Calculations on gaseous IrO2Br2 (name: dibromodioxoiridium) with binary-encounter-Bethe (BEB) theory on Hartree-Fock orbitals with an ωB97M-V threshold (remark: not checked against measurements; its ionization threshold is unsure; Hartree-Fock's electronic state may differ from DFT's) yield a total electron-impact ionization cross section at 10 eV of 0.00875 Å², a total electron-impact ionization cross section at 12 eV of 0.329 Å², a total electron-impact ionization cross section at 15 eV of 1.79 Å², a total electron-impact ionization cross section at 20 eV of 4.71 Å², a total electron-impact ionization cross section at 30 eV of 9.05 Å² and a total electron-impact ionization cross section at 50 eV of 12.7 Å².
Calculations on gaseous GaMe2(OSiH3) (name: dimethyl(siloxo)gallium) with binary-encounter-Bethe (BEB) theory on Hartree-Fock orbitals with an ωB97M-V threshold (remark: not checked against measurements) yield a total electron-impact ionization cross section at 10 eV of 0.00713 Å², a total electron-impact ionization cross section at 12 eV of 0.280 Å², a total electron-impact ionization cross section at 15 eV of 1.37 Å², a total electron-impact ionization cross section at 20 eV of 4.59 Å², a total electron-impact ionization cross section at 30 eV of 9.17 Å² and a total electron-impact ionization cross section at 50 eV of 13.0 Å².
With binary-encounter-Bethe (BEB) theory on Hartree-Fock orbitals with an ωB97M-V threshold, we obtain for gaseous Ge(CH2Ph)Cl3 (name: (benzyl)trichlorogermane) (remark: not checked against measurements) a total electron-impact ionization cross section at 10 eV of 0.265 Å², a total electron-impact ionization cross section at 12 eV of 0.966 Å², a total electron-impact ionization cross section at 15 eV of 3.28 Å², a total electron-impact ionization cross section at 20 eV of 9.02 Å², a total electron-impact ionization cross section at 30 eV of 17.4 Å² and a total electron-impact ionization cross section at 50 eV of 24.5 Å².
With binary-encounter-Bethe (BEB) theory on Hartree-Fock orbitals with an ωB97M-V threshold, we obtain for gaseous GeCl2(NH2) (name: amidodichlorogermanium) (remark: not checked against measurements) a total electron-impact ionization cross section at 10 eV of 0.126 Å², a total electron-impact ionization cross section at 12 eV of 0.352 Å², a total electron-impact ionization cross section at 15 eV of 1.60 Å², a total electron-impact ionization cross section at 20 eV of 4.37 Å², a total electron-impact ionization cross section at 30 eV of 8.14 Å² and a total electron-impact ionization cross section at 50 eV of 11.1 Å².
Calculations on gaseous GeOI2 (name: diiodooxogermanium) with binary-encounter-Bethe (BEB) theory on Hartree-Fock orbitals with an ωB97M-V threshold (remark: not checked against measurements) yield a total electron-impact ionization cross section at 10 eV of 0.0256 Å², a total electron-impact ionization cross section at 12 eV of 0.706 Å², a total electron-impact ionization cross section at 15 eV of 2.95 Å², a total electron-impact ionization cross section at 20 eV of 6.38 Å², a total electron-impact ionization cross section at 30 eV of 10.5 Å² and a total electron-impact ionization cross section at 50 eV of 13.3 Å².
Calculations on gaseous Te(vinyl) (name: vinyltellurium) with binary-encounter-Bethe (BEB) theory on Hartree-Fock orbitals with an ωB97M-V threshold (remark: not checked against measurements) yield a total electron-impact ionization cross section at 10 eV of 0.608 Å², a total electron-impact ionization cross section at 12 eV of 1.52 Å², a total electron-impact ionization cross section at 15 eV of 3.17 Å², a total electron-impact ionization cross section at 20 eV of 5.38 Å², a total electron-impact ionization cross section at 30 eV of 8.21 Å² and a total electron-impact ionization cross section at 50 eV of 10.0 Å².
With binary-encounter-Bethe (BEB) theory on Hartree-Fock orbitals with an ωB97M-V threshold, we obtain for gaseous BH(OH) (name: hydrido(hydroxo)boron) (remark: not checked against measurements) a total electron-impact ionization cross section at 10 eV of 0.198 Å², a total electron-impact ionization cross section at 12 eV of 0.418 Å², a total electron-impact ionization cross section at 15 eV of 0.685 Å², a total electron-impact ionization cross section at 20 eV of 1.46 Å², a total electron-impact ionization cross section at 30 eV of 2.73 Å² and a total electron-impact ionization cross section at 50 eV of 3.80 Å².
Calculations on gaseous CFClBrI (name: bromochlorofluoroiodomethane) with binary-encounter-Bethe (BEB) theory on Hartree-Fock orbitals with an ωB97M-V threshold (remark: not checked against measurements) yield a total electron-impact ionization cross section at 10 eV of 0.0214 Å², a total electron-impact ionization cross section at 12 eV of 0.633 Å², a total electron-impact ionization cross section at 15 eV of 2.55 Å², a total electron-impact ionization cross section at 20 eV of 5.74 Å², a total electron-impact ionization cross section at 30 eV of 9.95 Å² and a total electron-impact ionization cross section at 50 eV of 13.2 Å².
With binary-encounter-Bethe (BEB) theory on Hartree-Fock orbitals with an ωB97M-V threshold, we obtain for gaseous ZrCl4(SMe2) (name: tetrachloro(dimethyl sulfide)zirconium) (remark: not checked against measurements; Hartree-Fock's electronic state may differ from DFT's) a total electron-impact ionization cross section at 10 eV of 0.000541 Å², a total electron-impact ionization cross section at 12 eV of 0.320 Å², a total electron-impact ionization cross section at 15 eV of 2.61 Å², a total electron-impact ionization cross section at 20 eV of 8.52 Å², a total electron-impact ionization cross section at 30 eV of 16.5 Å² and a total electron-impact ionization cross section at 50 eV of 23.0 Å².
Calculations on gaseous SnBrI2 (name: bromodiiodotin) with binary-encounter-Bethe (BEB) theory on Hartree-Fock orbitals with an ωB97M-V threshold (remark: not checked against measurements) yield a total electron-impact ionization cross section at 10 eV of 0.220 Å², a total electron-impact ionization cross section at 12 eV of 1.51 Å², a total electron-impact ionization cross section at 15 eV of 5.03 Å², a total electron-impact ionization cross section at 20 eV of 9.81 Å², a total electron-impact ionization cross section at 30 eV of 15.0 Å² and a total electron-impact ionization cross section at 50 eV of 17.8 Å².
With binary-encounter-Bethe (BEB) theory on Hartree-Fock orbitals with an ωB97M-V threshold, we obtain for gaseous BCl3(py) (name: trichloro(pyridine)boron) (remark: not checked against measurements) a total electron-impact ionization cross section at 10 eV of 6.83e-05 Å², a total electron-impact ionization cross section at 12 eV of 0.577 Å², a total electron-impact ionization cross section at 15 eV of 3.09 Å², a total electron-impact ionization cross section at 20 eV of 7.84 Å², a total electron-impact ionization cross section at 30 eV of 14.9 Å² and a total electron-impact ionization cross section at 50 eV of 21.0 Å².
With binary-encounter-Bethe (BEB) theory on Hartree-Fock orbitals with an ωB97M-V threshold, we obtain for gaseous PtH2 (name: platinum dihydride) (remark: not checked against measurements; Hartree-Fock's electronic state may differ from DFT's) a total electron-impact ionization cross section at 10 eV of 0.128 Å², a total electron-impact ionization cross section at 12 eV of 0.507 Å², a total electron-impact ionization cross section at 15 eV of 1.57 Å², a total electron-impact ionization cross section at 20 eV of 3.37 Å², a total electron-impact ionization cross section at 30 eV of 5.57 Å² and a total electron-impact ionization cross section at 50 eV of 7.16 Å².
With binary-encounter-Bethe (BEB) theory on Hartree-Fock orbitals with an ωB97M-V threshold, we obtain for gaseous Sb(CF3)2 (name: bis(trifluoromethyl)antimony) (remark: not checked against measurements) a total electron-impact ionization cross section at 10 eV of 0.0714 Å², a total electron-impact ionization cross section at 12 eV of 0.346 Å², a total electron-impact ionization cross section at 15 eV of 1.02 Å², a total electron-impact ionization cross section at 20 eV of 2.22 Å², a total electron-impact ionization cross section at 30 eV of 5.58 Å² and a total electron-impact ionization cross section at 50 eV of 9.41 Å².
With binary-encounter-Bethe (BEB) theory on Hartree-Fock orbitals with an ωB97M-V threshold, we obtain for gaseous Rh(O2CH)2 (name: bis(formato)rhodium) (remark: not checked against measurements; Hartree-Fock's electronic state may differ from DFT's) a total electron-impact ionization cross section at 10 eV of 0.0160 Å², a total electron-impact ionization cross section at 12 eV of 0.0991 Å², a total electron-impact ionization cross section at 15 eV of 0.759 Å², a total electron-impact ionization cross section at 20 eV of 2.88 Å², a total electron-impact ionization cross section at 30 eV of 6.94 Å² and a total electron-impact ionization cross section at 50 eV of 11.0 Å².
With binary-encounter-Bethe (BEB) theory on Hartree-Fock orbitals with an ωB97M-V threshold, we obtain for gaseous SiCpCl2 (name: dichloro(cyclopentadienyl)silicon) (remark: not checked against measurements) a total electron-impact ionization cross section at 10 eV of 0.416 Å², a total electron-impact ionization cross section at 12 eV of 1.13 Å², a total electron-impact ionization cross section at 15 eV of 2.97 Å², a total electron-impact ionization cross section at 20 eV of 7.26 Å², a total electron-impact ionization cross section at 30 eV of 13.5 Å² and a total electron-impact ionization cross section at 50 eV of 18.5 Å².
Calculations on gaseous RuHCl3 (name: trichlorohydridoruthenium) with binary-encounter-Bethe (BEB) theory on Hartree-Fock orbitals with an ωB97M-V threshold (remark: not checked against measurements; Hartree-Fock's electronic state may differ from DFT's; a ground state's spin is unsure) yield a total electron-impact ionization cross section at 10 eV of 0.0658 Å², a total electron-impact ionization cross section at 12 eV of 0.549 Å², a total electron-impact ionization cross section at 15 eV of 1.74 Å², a total electron-impact ionization cross section at 20 eV of 5.06 Å², a total electron-impact ionization cross section at 30 eV of 9.56 Å² and a total electron-impact ionization cross section at 50 eV of 13.3 Å².